First-principles data

Formula; Symmetry; Theory; Average DOS within approximately ±0.2 eV of the Fermi level [states/eV per atom]
trigonal HfMoS2Te2; P3m1, #156; r2SCAN+D3(BJ); 0.283